Calculated properties

formula; symmetry; system; theory; remark; E_form [eV atom⁻¹]
Mn4CoNi3Ge4; Pm; -; GGA-PBE; -; -0.23
gallium indium arsenide (Ga2In3As5); R3m; -; DFT-LDA; doubtful: it includes the strain energy of another functional's geometry; -0.21
Fe4PtNi5 intermetallic; P2/m; -; SevenNet-0 (machine-learned potential); -; -0.02
tin germanide (Sn5Ge3); Cm; Cm ordered phase, 75% dissimilar pairs; GGA-PBEsol; -; 0.05
Al4Ga3As7; R3m; R3m order with 29% unlike pairs; GGA-PBE; -; -0.43
lead carbide (PbC); R-3m; -; PET-OMAD-S (machine-learned potential); -; 0.99
tantalum niobium carbide (TaNbC2); P3m1; -; DFT-LDA; doubtful: it includes the strain energy of another functional's geometry; -0.68
Hg2CdSeTe2; Imm2; -; PET-OMat-S (machine-learned potential); -; -0.28
Eu4HgSnS6; P-3m1; -; GGA-PBE; -; -1.50
Fe2IrNi intermetallic; P4/mmm; -; PET-OMat-S (machine-learned potential); -; 0.03
WHf2TiS5Se3; Pm; -; rev-vdW-DF2; doubtful: it includes the strain energy of another functional's geometry; -1.19
Sn2CGe; R3m; -; GGA-PBE; -; 0.38
SiSn; Fm-3m; -; revPBE; -; 0.37
iridium manganese sulfide (IrMnS4); P2_1/c; -; MACE-MPA-0 (machine-learned potential); -; -0.45
SnCdSeTe; R3m; -; PBE+D3(BJ); -; -0.18
tin cadmium oxide (Sn5CdO6); Pm; -; DFT-LDA; doubtful: it includes the strain energy of another functional's geometry; -1.44
hafnium vanadium silicide (HfV3Si4); Pm; -; GGA-PBEsol; doubtful: it includes the strain energy of another functional's geometry; -0.52
tetragonal LiYO2; I41/amd; -; TPSS; -; -2.99
Ge2OF2; C2/m; -; rev-vdW-DF2; -; -1.85
MgCo2O4; Pmmn; -; r²SCAN; -; -1.77
ScGeSbTe4; Cmme; -; GGA-PBE; -; -0.38
SnSi3O8; C2; -; SevenNet-0 (machine-learned potential); -; -2.46
HfTaPtZn; P4mm; -; GGA-PBE; -; -0.33
Pb2CGe; R3m; -; GGA-PBEsol; -; 1.03
Ti2Si3C3Sn2; R3m; -; PET-OMat-S (machine-learned potential); doubtful: it includes the strain energy of another functional's geometry; 0.32
calcium titanium selenide (CaTi4Se8); R-3m; -; r2SCAN+rVV10; doubtful: it includes the strain energy of another functional's geometry; -1.47
Ge4SSe3; Pm; -; DFT-LDA; doubtful: it includes the strain energy of another functional's geometry; -0.24
CuScNF; P3m1; -; MS2; -; -1.34
indium gallium aluminum phosphide (InGaAlP3); Cm; -; MACE-MPA-0 (machine-learned potential); -; -0.42
In4Al2N3Sb3; Cm; -; GGA-PBE; -; -0.03
Y4P2Te3; P-6m2; -; DFT-LDA; -; -0.92
PbSi5Ge6; P3m1; -; PET-OMat-S (machine-learned potential); -; 0.11